Calculated properties

Formula & System & Functional & Remark & (+3/+1) charge transition level above the VBM of 4H-SiC [eV] \\
\hline
O vacancy with added H near the interface of SiO2 on the polar faces of 4H-SiC (model 3) & 0.8 Å into the amorphous SiO2 from interface 1, the Si face (0001) of 4H-SiC against SiO2 & DFT (r2SCAN) & one site in one model; one charge is only metastable; the passivant doesn't stay bonded at the defect; the same calculation in HSE06 missed its lab check & -1.34 \\